Task: estimate the r2SCAN-D4/SMD//B3LYP-D4 result for the aqueous cleavage of the Ge-Ge bond of Ge(OGeH3)(GeH3)2-GeH3 (a cluster model of germanium under its native oxide) by water (3 further explicit waters, in pure water, associative path) (remark: this method missed its lab check; in ωB97M-V/SMD it lies below a neighboring minimum, so is no barrier from that side).
Answer: first transition-state free energy with respect to infinitely separated reactants (germanium–oxygen bond formation and hydrogen transfer, 25 °C) 111.0 kJ mol⁻¹ and ΔG‡ for H transfer via TS3 measured from the separated reactants at 25 °C 111.5 kJ mol⁻¹

Task: estimate the ωB97M-V/SMD//B3LYP-D4 result for the aqueous cleavage of the Si-Ge bond of Si(GeH3)3-GeH3 (a cluster model of SiGe) by water (helped by H3PO4) (3 further explicit waters, etchant at 1 mol/L, direct path with no adduct) (remark: this method missed its lab check; no saddle was found, so a constrained structure stands in for it).
Answer: ΔG_TS1 vs. isolated reactants (Si-O forms, Si-Ge breaks, H transfer, 25 °C) 139.2 kJ mol⁻¹

Task: estimate the ωB97M-V/C-PCM//B3LYP-D4 result for the aqueous cleavage of the Ga-As bond of Ga(OH)2(H2O)-AsH2 (a cluster model of GaAs) by acetic acid (3 further explicit waters, etchant at 1 mol/L, a path on which the metal first binds the new group) (remark: this method missed its lab check; in ωB97M-V/SMD it lies below a neighboring minimum, so is no barrier from that side; includes the metal's uptake of water; the metal may hold too few waters).
Answer: first transition-state free energy with respect to infinitely separated reactants (gallium–oxygen bond formation and hydrogen transfer, 25 °C) -17.3 kJ mol⁻¹

Task: estimate the r2SCAN-D4/SMD//B3LYP-D4 result for the oxidation of the Ge–Sn bond in the GeSn cluster model GeF3-SnH3 by HO2⁻ in water (stepwise oxidation mechanism, 3 additional explicit waters, etchant concentration 1 mol/L) (remark: this method missed its lab check; no saddle was found, so a constrained structure stands in for it; in ωB97M-V/SMD it lies below a neighboring minimum, so is no barrier from that side).
Answer: first transition-state free energy referenced to the reactants at infinite separation (germanium–oxygen bond formation, 25 °C) 55.2 kJ mol⁻¹

Task: estimate the LC-ωPBE-D3(BJ)/SMD//B3LYP-D4 result for the aqueous cleavage of the Si-N bond of SiF3-N(SiH3)2 (a cluster model of silicon nitride) by F⁻ (4 further explicit waters, etchant at 1 mol/L, associative path) (remark: this method missed its lab check; no saddle was found, so a constrained structure stands in for it; in ωB97M-V/SMD it lies below a neighboring minimum, so is no barrier from that side).
Answer: first transition-state free energy referenced to the reactants at infinite separation (silicon–fluorine bond formation, 25 °C) 31.5 kJ mol⁻¹

Task: estimate the ωB97M-V/SMD//B3LYP-D4 result for cleavage of Si((CH2)3NH2)(OH)2-OSiH3 at its Si-O bond by H3PO4 in water, as a cluster model for a low-k film or a silane monolayer (3 added explicit waters, c(etchant) = 1 mol/L, along the associative path) (remark: this method missed its lab check; in ωB97M-V/SMD it lies below a neighboring minimum, so is no barrier from that side).
Answer: first transition-state free energy referenced to the reactants at infinite separation (silicon–oxygen bond formation, 25 °C) 9.2 kJ mol⁻¹

Q: What does ωB97M-V/SMD//B3LYP-D4 give for rupture of the silicon–oxygen bond of the low-k organosilicate model compound Si(CH3)2(OH)-OSi(OH)3 by the F⁻ anion in an aqueous medium (3 added explicit waters, c(etchant) = 1 mol/L, along the associative path) (remark: this method missed its lab check; no saddle was found, so a constrained structure stands in for it; in ωB97M-V/SMD it lies below a neighboring minimum, so is no barrier from that side)?
A: The first transition-state free energy referenced to the reactants at infinite separation (silicon–fluorine bond formation, 25 °C) is 51.4 kJ mol⁻¹.

Q: What does LC-ωPBE-D3(BJ)/SMD//B3LYP-D4 give for the reaction of HF with SiF3–OSiH3 (model compound for SiO2) that cleaves the Si–O linkage in aqueous solution (4 added explicit waters, c(etchant) = 1 mol/L, along the associative path) (remark: this method missed its lab check; no saddle was found, so a constrained structure stands in for it)?
A: The first transition-state free energy with respect to infinitely separated reactants (silicon–fluorine bond formation and hydrogen transfer, 25 °C) is 27.2 kJ mol⁻¹.

Q: What does PBE0-D3(BJ)/SMD//B3LYP-D4 give for OH⁻-mediated Si–O bond scission in the SiO2 model cluster SiF3-OSiH3 in water (6 added explicit waters, c(etchant) = 1 mol/L, along the associative path) (remark: this method missed its lab check; no saddle was found, so a constrained structure stands in for it)?
A: The first transition-state free energy with respect to infinitely separated reactants (silicon–oxygen bond formation and hydrogen transfer, 25 °C) is 32.7 kJ mol⁻¹.

Task: estimate the ωB97M-V/C-PCM//B3LYP-D4 result for the aqueous cleavage of the Si-Si bond of SiH2(SiH3)-SiH3 (a cluster model of silicon) by F⁻ (no further explicit waters, etchant at 1 mol/L, associative path) (remark: this method missed its lab check; no saddle was found, so a constrained structure stands in for it; with so few waters the separated reactants lie too high, so the etchant seems too reactive).
Answer: first transition-state free energy referenced to the reactants at infinite separation (silicon–fluorine bond formation, 25 °C) 0.3 kJ mol⁻¹ and G(TS2) − G(separated reactants) for the Si–Si bond-breaking step at 25 °C 23.5 kJ mol⁻¹

Q: What does ωB97M-V/SMD//B3LYP-D4 give for the aqueous-phase Ge–Ge cleavage reaction of Ge(GeH3)(OH)2-GeH3 (a cluster model for Ge) with HF (4 added explicit waters, c(etchant) = 1 mol/L, along the associative path) (remark: this method missed its lab check; in ωB97M-V/SMD it lies below a neighboring minimum, so is no barrier from that side)?
A: The G(TS1) − ΣG(isolated reactants) at 25 °C (Ge–F bond formation and 2 H transfers) is 50.7 kJ mol⁻¹ and the ΔG‡ for H transfer via TS3 measured from the separated reactants at 25 °C is 118.1 kJ mol⁻¹.

Q: What does LC-ωPBE-D3(BJ)/SMD//B3LYP-D4 give for HF-induced splitting of GeH(SiH3)2-OH (SiGe model cluster) at its Ge–O bond with H3O⁺ as co-reactant under aqueous conditions (with 3 extra water molecules treated explicitly, 1 mol L⁻¹ preassembled etchant, via an associative pathway) (remark: this method missed its lab check)?
A: The first transition-state free energy with respect to infinitely separated reactants (germanium–fluorine bond formation and hydrogen transfer, 25 °C) is 10.1 kJ mol⁻¹, the Gibbs energy of the addition intermediate at 25 °C measured from the isolated reactants is 7.1 kJ mol⁻¹ and the ΔG(separated reactants → product complex) at 25 °C is 10.0 kJ mol⁻¹.